Q: What does HSE06 ΔSCF on r²SCAN geometries give for an In atom (with a share of the trapped electrons; neighbours O at 2.06, 2.15, 2.30 and 2.40 Å; H at 1.75 Å; nearest metal Ga at 3.24 Å; 1.75 Å from the defect) at an O vacancy with one H 2.7 Å away (charge -1; as H on metal; the missing O was bonded to 3 In; the metals nearest to the vacant site are Ga at 1.6 Å, In at 2.1 Å, In at 2.1 Å, In at 2.2 Å and In at 3.9 Å) in a-InGaZnO (In:Ga:Zn = 10:1:1) (remark: not checked against measurements; a learned potential made the glass; it may ionize in a larger cell; metals trap two of the electrons, and in HSE06 such forms are almost never as stable as charge +1; without the cell's charged background, about 0.2 eV higher per unit of positive charge)?
A: The core-level In 3d binding-energy shift (relative to its element's mean in the defect-free film) is -0.07 eV.

Task: estimate the r2SCAN meta-GGA result for an ordered substitutional alloy with Au occupying 1/16 of the Mo sites in molybdenum (Im-3m) (Mo15Au (Pm-3m), neutral cell, [100] uniaxial tension with lateral and shear stresses relaxed).
Answer: transverse strain (along [010], at 12.5% tensile strain) -3.9 % and transverse strain (along [010], at 15% tensile strain) -4.9 %

Task: estimate the binary-encounter-Bethe (BEB) theory on Hartree-Fock orbitals with an ωB97M-V threshold result for gaseous InCpMe (name: (cyclopentadienyl)(methyl)indium) (remark: this method missed its lab check).
Answer: peak total electron-impact ionization cross section 18.6 Å²

Q: What does rev-vdW-DF2 give for gaseous In2(C8H15N2)2(Et)4 (C8H15N2 has SMILES CCC(C)N=C1CCC[N-]1) (of the crystal in space group P21/c, Z = 2 (primitive cell), hypothetical packing adopted from the Al analogue)?
A: The dipole moment is 0.27 D, the mean In-N bond length is 2.243 Å and the mean In-C bond length is 2.205 Å.

Task: estimate the binary-encounter-Bethe (BEB) theory on Hartree-Fock orbitals with an ωB97M-V threshold result for gaseous NbCl5(py) (name: pentachloro(pyridine)niobium) (remark: not checked against measurements).
Answer: total electron-impact ionization cross section at 100 eV 29.0 Å², total electron-impact ionization cross section at 200 eV 23.0 Å², total electron-impact ionization cross section at 500 eV 13.4 Å² and total electron-impact ionization cross section at 1000 eV 8.14 Å²

Task: estimate the HSE06-D3//r²SCAN+rVV10 result for Sn(NMe2)4 adsorbed on a free monolayer of h-BN (undissociated, 0.74 molecules/nm²) (remark: not checked against measurements).
Answer: adsorption energy (negative if bound) -0.71 eV

Task: estimate the HSE06 hybrid DFT result for beryllium at the carbon position in 4H-silicon carbide (P63mc) (4H polytype, charge +1, spin 3/2, on the quasi-cubic site of C, about C3v symmetry, nucleus: Si with 3 C at 1.87 Å and 1 Be at 2.10 Å, 2.1 Å from the atom with the most spin, mean of 3 alike) (remark: this charge is never the stable one).
Answer: net spin on the atom (in its Voronoi cell) 0.217 electrons, net s spin on the atom (in its PAW sphere) 0.012 electrons, net p spin on the atom (in its PAW sphere) 0.101 electrons and net d spin on the atom (in its PAW sphere) 0.022 electrons

Task: estimate the r²SCAN+rVV10 result for the reaction SiH2Cl2 → SiH2Cl* + Cl* (dissociative adsorption) on clean Nb(110) (1.23 nm² slab cell) (remark: this method missed its lab check on barriers; no saddle was found).
Answer: activation barrier (from the start of the path) 0.00 eV

Task: estimate the rev-vdW-DF2 result for the reaction Mo((CH3)3CN)2(N(CH3)2)* → Mo((CH3)3CN)(N(CH3)2)* + (CH3)3CN* on Si-terminated Mo5Si3(110) (remark: this method puts whole depositions too far uphill; a ligand is bound by another atom than usual).
Answer: reaction energy (each species adsorbed separately) -1.60 eV

Task: estimate the ωB97M-V/SMD//B3LYP-D4 result for the wet-etch reaction in which aqueous F⁻ breaks the Si-Si bond of silicon modeled as a SiH(SiH3)2-SiH3 cluster (extra explicit waters: 2, etchant: 1 M, mechanism: associative) (remark: this method missed its lab check).
Answer: Gibbs energy barrier at 25 °C (largest rise from the reactants or any minimum reached first) 94.4 kJ/mol, log10 of the Eyring rate per bond in s⁻¹ (25 °C, 1 mol/L of etchant) -3.7 and log10 of the second-order Eyring rate constant per bond in L mol⁻¹ s⁻¹ (25 °C, dilute limit) -3.7

Task: estimate the r²SCAN+rVV10 + transition-state theory with a kT/h prefactor result for an interfacial Si dangling bond with two Si and one Ge neighbours at HfO2/SiO2 on Si0.75Ge0.25(001) coherently strained to Si (0.4 Å into the Si0.75Ge0.25 from interface 1, the upper (001) face of Si0.75Ge0.25 against SiO2, total charge 0, reaction: Si-H + H2O → Si-OH + H2) (remark: one path at one site in one model; more than one step, with one saddle converged; not checked against measurements).
Answer: log10 of the zero-point-corrected forward rate per second (at 125 °C) -22.8 and log10 of the zero-point-corrected forward rate per second (at 400 °C) -8.0

Task: estimate the r²SCAN with a full core hole result for an O atom (neighbours Ga at 1.94 Å (which has 5 O), In at 2.11 Å (5 O), In at 2.13 Å (5 O)) in amorphous In-Ga-Zn oxide (In:Ga:Zn = 4:1:1) (defect-free, quenched sample 5, 1 eV broadening, energy scale calibrated to ZnO's measured peak) (remark: such values missed their lab check; a learned potential made the glass).
Answer: peak energy of the O K-edge absorption (5th of 5 peaks) 545.5 eV

Task: estimate the PBEsol (partly with r²SCAN force constants) + T-matrix and Boltzmann transport result for silicon at the oxygen position in c-indium(III) oxide (defect charge +4, off-center Si resembling an interstitial next to a vacancy, scattering by free carriers excluded, 1e20 defects per cm³) (remark: the same calculation in r2SCAN missed its lab check on dopants that give free carriers; the defect's scattering is probably a little low).
Answer: mean phonon-defect scattering rate from the force-constant change alone (0.5 THz) 1.7 ns⁻¹, mean phonon-defect scattering rate from the force-constant change alone (1 THz) 45 ns⁻¹, mean phonon-defect scattering rate from the force-constant change alone (1.5 THz) 300 ns⁻¹, mean phonon-defect scattering rate from the force-constant change alone (2 THz) 240 ns⁻¹, mean phonon-defect scattering rate from the force-constant change alone (3 THz) 200 ns⁻¹ and mean phonon-defect scattering rate from the force-constant change alone (4 THz) 170 ns⁻¹

Q: What does HSE06 hybrid DFT give for F replacing one Se atom in isolated 1L puckered SnSe (remark: the defect holds the carrier little better than the perfect sheet does; an unsure charge correction; such values missed their lab check)?
A: The transition level above valence band (-1/-2) is 1.71 eV, the transition level below conduction band (-1/-2) is -0.11 eV and the transition level relative to the vacuum level (-1/-2) is -3.06 eV.

Q: What does r²SCAN+rVV10 give for the etch step *RuO2F + *F → RuO2F2(g) (the Ru is an adatom, and takes F from the terrace) on Ru(10-10) bearing 1.1 terrace F per nm² (lateral cell area of 0.92 nm²) (remark: not checked against measurements; r2SCAN+rVV10's magnetism here may be an artefact)?
A: The desorption energy of the gaseous product (from its lowest adsorbed form found) is 6.96 eV.

Q: What does optB88-vdW//rev-vdW-DF2 give for the surface reaction Rh(CH2CHCH2)_ads → Rh(CH2CHCH)_ads + H_ads on single-crystal Rh(100) (remark: this method puts whole depositions too far uphill)?
A: The reaction energy (each species adsorbed separately) is -0.05 eV.